First-principles data

WO3 (space group Pm-3m), +1.6% biaxial strain in the (110) plane, other dimensions held; GW (G0W0 from PBE); calculated bandgap energy: 1.02 eV [experimental value: WO3 (P21/c): band gap = 2.7 eV (n-type)]
ScInO₃ (space group R32, #155), biaxially strained by -1% in the (0001) plane; r2SCAN; average electron effective mass: 0.37 m0
Hf7CN6 (space group R-3m), -2% biaxial strain in the (0001) plane; vdW-DF; DOS near EF (about ±0.4 eV): 0.269 states/eV per atom
Ga4P2AsSb (space group Pmm2); PBEsol; average electron effective mass: 0.06 m0
KLaO₂ (space group R3̄m, #166), at the lattice parameters of KGdO₂; PET-OMat-S (machine-learned potential); wavenumber of the lowest-lying optical phonon at the Brillouin zone centre (negative if imaginary): 103.5 1/cm
InGaAlSb₃ (space group Cm, #8); MACE-MPA-0 (machine-learned potential); K0: 47 GPa
BaPbSn₂O₆ (space group P4/mmm, #123); MACE-MPA-0 (machine-learned potential) (remark: without LO-TO splitting); highest Γ-point phonon frequency: 664 1/cm
GaAl2As3 (space group Cmcm); PET-OMat-S (machine-learned potential); average volume per atom: 22.7 Å^3/atom
Pt₃PdFe₃ (space group R3, #146); PBEsol; average volume per atom: 13.7 Å^3/atom
ordered W₀.₆Mo₀.₄ (space group C2/m, #12), biaxially strained by -0.8% in the (001) plane; r2SCAN; DOS near EF (about ±0.2 eV): 0.471 states/eV per atom; strain energy: 3.648 meV atom⁻¹; average in-plane stress (σxx + σyy)/2 (tensile > 0): -4.565 GPa
ordered Sc₀.₅In₀.₅N (space group R3̄m, #166), -1.5% [0001] uniaxial strain; PBE; lattice parameter a: 3.282 Å; unit-cell parameter c: 31.31 Å; density ρ: 6.406 g cm⁻³; mean nearest-neighbor separation: 2.287 Å; d_min(In–first shell): 2.329 Å; longest In bond length in the first coordination shell: 2.333 Å
TaNbAsP (space group Imm2, #44), at p = 10 GPa; MACE-MPA-0 (machine-learned potential); average volume per atom: 15.8 Å^3/atom